Computed values

## 3R-stacked bilayer WS₂ (AbA BcB), compressive normal stress of 2 GPa across the layers, letters run bottom to top, capital letters denote anions
optB86b-vdW results
remark: not checked against measurements
E_v vs. top-surface vacuum level: -5.422 eV
E_C − E_vac,top: -4.123 eV

## bilayer of GaSe-type In2SSe (Se-In-In-S from the bottom) on InSe in AbbA CaaC stacking, stacking listed bottom to top, anions in uppercase, layers strained to a common in-plane lattice constant
HSE06 on r2SCAN+rVV10 geometries results
remark: not checked against measurements
valence band edge E_v relative to the upper vacuum level (at fractional position 0.19 along the line from Γ to K): -6.411 eV
layer-resolved VBM weight (layer 1, numbered bottom to top): 50 %
layer-resolved VBM weight (layer 2, numbered bottom to top): 50 %
energy of the conduction band bottom at the zone centre with the top-side vacuum level set to zero: -4.470 eV
layer-resolved CBM weight (layer 1, numbered bottom to top): 35 %
layer-resolved CBM weight (layer 2, numbered bottom to top): 65 %

## 5-layer stack of WSe2 in AbA BcB AbA BcB CaC stacking, stacking listed bottom to top, anions in uppercase
r2SCAN+rVV10 results
remark: not checked against measurements
absolute Γ-point VBM position (referenced to the vacuum above): -5.128 eV
layer-resolved VBM weight (layer 1, numbered bottom to top): 4 %
layer-resolved VBM weight (layer 2, numbered bottom to top): 22 %
layer-resolved VBM weight (layer 3, numbered bottom to top): 32 %
layer-resolved VBM weight (layer 4, numbered bottom to top): 32 %
layer-resolved VBM weight (layer 5, numbered bottom to top): 10 %

## few-layer MoS₂ (N = 4) with AbA BaB AbA BaB stacking order, stacking listed bottom to top, anions in uppercase
HSE06 on r2SCAN+rVV10 geometries results
remark: not checked against measurements
absolute Γ-point VBM position (referenced to the vacuum above): -5.797 eV
layer-resolved VBM weight (layer 1, numbered bottom to top): 10 %
layer-resolved VBM weight (layer 2, numbered bottom to top): 40 %
layer-resolved VBM weight (layer 3, numbered bottom to top): 40 %
layer-resolved VBM weight (layer 4, numbered bottom to top): 10 %
K-point conduction-band minimum (CBM) measured from the upper-surface vacuum level: -4.217 eV